First-principles data

At the r²SCAN on r²SCAN+rVV10 geometries level, a surface Ti atom (bonded to 5 O, and to O of the adsorbate; 1.6 Å below the adsorbate-free surface's top heavy atom; Ti-O 1.69 to 2.60 Å, Ti-adsorbate O 2.02 Å) beside the adsorbed product of the step OH* + MeSO3H → O3SMe* + H2O on hydroxylated anatase TiO2(001) surface (4.7 terminal OH/nm²) (adsorbed at an areal density of 0.78/nm²) (remark: the real surface's full reconstruction is left out; the product may have lower forms) shows a Ti Bader charge (ground state) of 2.27 e and a Bader charge on Ti in the core-hole state, including the charge of the hole of 2.09 e.

According to ωB97X-D3(BJ), gaseous Ti(NEt2)4 (name: tetrakis(diethylamido)titanium) has a Hirshfeld charge q(Ti) of 0.48 e, a least positive Hirshfeld charge on one diethylamido ligand of -0.13 e and a most positive Hirshfeld charge on one diethylamido ligand of -0.11 e.

According to r²SCAN + Kubo-Greenwood on PBEsol geometries, anti-site disordering in dihafnium silicide [No. 140] (long-range order parameter S = 0.74, with 1 fully ordered and 0 fully disordered, static lattice, directionally averaged) (remark: not checked against measurements) has a residual resistivity ρ_0 of 188 uOhm cm.

At the PBE0-D3(BJ)//ωB97X-D3(BJ) level, the bimolecular gas-phase exchange MoO2Cl2 + GeH4 → MoH(O)2Cl + GeH3Cl (remark: not checked against measurements) shows an enthalpy of activation at 298 K (singlet pathway, from separated reactants) of 112.8 kJ/mol.